Calculated properties

At the DFT-r2SCAN level, a (116)-oriented surface of TiCo4Ga3 (space group I4/mmm) shows an electron work function of 4.44 eV. According to r²SCAN+rVV10, a (0001)-oriented surface of Li2Pt2Sn (space group P-3m1) has an electron work function of 2.64 eV. According to r²SCAN+rVV10, a (10-1)-oriented surface of Na4Sn2Bi5 (space group P2/m) has an electron work function of 3.68 eV. At the DFT-r2SCAN level, the (110) surface of antiperovskite Mn3NiN (space group Pm-3m) shows an electron work function of 3.61 eV. At the DFT-r2SCAN level, a (001)-oriented surface of Hf2Ta2Rh (space group I4/mmm) shows an electron work function of 3.96 eV. According to DFT-r2SCAN, a (211)-oriented surface of L12 YbIn3 has an electron work function of 3.70 eV. At the r²SCAN+rVV10 level, a (211)-oriented surface of HfZn (space group Pm-3m) shows an electron work function of 3.97 eV. At the DFT-r2SCAN level, the (001) surface of RhSnS (space group P21/c) shows an electron work function of 4.78 eV. According to DFT-r2SCAN, a (0001)-oriented surface of 2H-silver has an electron work function of 4.36 eV. In the lab, Ag (phase not stated) shows a work function of 4.26 eV (polycrystal, not well substantiated, photoelectric). At the DFT-r2SCAN level, the (103) surface of Fe5Co (space group P4/mmm) shows an electron work function of 4.91 eV. At the DFT-r2SCAN level, a (001)-oriented surface of MnMoN2 (space group Pbcm) shows an electron work function of 3.66 eV. At the DFT-PBEsol level, the (101) surface of Hf2Pd3P3 (space group Pnma) shows an electron work function of 4.66 eV. At the DFT-r2SCAN level, a (110)-oriented surface of Mg3Ag4 (space group I4/mmm) shows an electron work function of 4.14 eV. According to DFT-r2SCAN, a (11-21)-oriented surface of ScHf3 (space group P63/mmc) has an electron work function of 3.49 eV. At the DFT-r2SCAN level, a (010)-oriented surface of La3Si2O (space group C2/c) shows an electron work function of 2.55 eV. According to DFT-r2SCAN, a (101)-oriented surface of Sc4Ni3Al16 (space group P4/mmm) (spin polarisation off) has an electron work function of 4.40 eV. According to DFT-r2SCAN, a (131)-oriented surface of Ce3GeTe2 (space group C2/m) has an electron work function of 2.99 eV. At the DFT-r2SCAN level, a (102)-oriented surface of TiCuSiAs (space group P4/nmm) shows an electron work function of 4.40 eV. At the DFT-r2SCAN level, a (100)-oriented surface of Dy2Tl (space group Pmmn) shows an electron work function of 3.49 eV. At the DFT-r2SCAN level, the (201) surface of Sc4BSe3 (space group Cmmm) shows an electron work function of 3.44 eV. According to DFT-PBEsol, the (021) surface of BaAg3Al5 (space group Cmcm) has an electron work function of 3.49 eV. At the DFT-r2SCAN level, a (001)-oriented surface of La4C5Cl2 (space group C2/m) shows an electron work function of 2.59 eV. At the DFT-r2SCAN level, the (310) surface of Sc2MgGe2 (space group P4/mbm) shows an electron work function of 3.84 eV. According to DFT-r2SCAN, a (110)-oriented surface of fcc zinc has an electron work function of 4.28 eV. Measurements on Zn (P63/mmc) find a work function of 4.24 eV (clean surface in vacuum).